Calculated properties

DFT (PBE) predicts that the cobalt aluminum tin sulfide Co3AlSnS2 in #166 (remark: doubtful: it includes the strain energy of another functional's geometry) has an E_form of -0.29 eV/atom.
PBE+D3(BJ) gives Hf3ZrS6Se2 in Pm an E_form of -1.61 eV/atom.